Calculated properties

crystal; space group; case; method; result
Ni3Te4; R-3m; at 5 GPa; optB88-vdW; electronic DOS in a window of about ±0.2 eV centered on the Fermi energy 0.688 states/eV per atom
ReNi2Pd2Cu3; P4mm; -; PBEsol+SOC; magnetic moment 0.12 μ_B/atom
Sr2CuF8; C2/m; on the lattice of Ca2CuF8; PBEsol+DMFT; "largest local d moment surviving at long times in the paramagnet 0.854 μ_B; largest instantaneous d-shell magnetic moment 1.272 μ_B; m*/m_band 2.918"
intermetallic Au3Ag2Zn; No. 65; -1% uniaxial strain along [100]; r²SCAN; "a 4.086 Å; length of lattice vector b 12.46 Å; c-axis length 7.949 Å; volumetric mass density 14.32 g cm⁻³; average nearest-neighbor distance ⟨d_NN⟩ 2.804 Å; minimum first-shell coordination distance d_min of Ag 2.811 Å"
intermetallic Ag9Al5Zn; No. 146; -; HSE; electronic DOS in a window of about ±0.4 eV centered on the Fermi energy 0.258 states/eV per atom
titanium molybdenum germanide (TiMo4Ge3); No. 139; on the lattice of TiRu4Ge3; PET-OMat-S (machine-learned potential); "Hill-averaged shear modulus G_H 72.85 GPa; Hill-averaged Young's modulus 200.1 GPa; c11 407.8 GPa; c12 136.5 GPa; c13 243.6 GPa; c33 306.4 GPa"
RuPt2PdSi4; Pm; -; DFT-LDA; cell volume per atom 14.3 Å³ per atom
Rb2TeSeS4; P1; +2.4% uniaxial strain along [001]; r²SCAN; theoretical smallest valence-to-conduction band gap at the same k-point 1.414 eV
FeCo3; Pmmn; at 2.5 GPa; GGA-PBEsol; "a 3.934 Å; length of lattice vector b 4.865 Å; c-axis length 8.477 Å; volumetric mass density 9.524 g cm⁻³; average nearest-neighbor distance ⟨d_NN⟩ 2.414 Å; minimum first-shell coordination distance d_min of Co 2.412 Å"
Y3LuS4Te2; P1; Cm order; r²SCANh; theoretical band gap 2.71 eV
francium potassium niobium oxide (FrK2NbO4); No. 121; -; r²SCAN; direction-averaged hole mass m_h (harmonic mean) 2.889 m₀
ordered Hg0.4Zn0.6Te; No. 119; +1.5% biaxial strain in the (001) plane; Stillinger-Weber (force field); cell volume per atom 30.8 Å³ per atom
intermetallic Ba5Bi4; No. 64; at 0.5 GPa; HSE; theoretical band gap 0.48 eV
intermetallic Nb5Ru; No. 123; +1% biaxial strain in the (001) plane; GGA-PBEsol; "electronic DOS in a window of about ±0.2 eV centered on the Fermi energy 0.735 states/eV per atom; total energy per atom referenced to zero strain 3.171 meV atom⁻¹; mean in-plane stress σ_∥ (positive = tensile) 3.528 GPa"
Sc2Cu2Al2InSn; No. 65; +2.25% biaxial strain in the (100) plane; DFT-LDA; electronic DOS in a window of about ±0.2 eV centered on the Fermi energy 0.456 states/eV per atom
SnMo2S4Te2; No. 8; -; DFT-LDA; electronic DOS in a window of about ±0.2 eV centered on the Fermi energy 0.216 states/eV per atom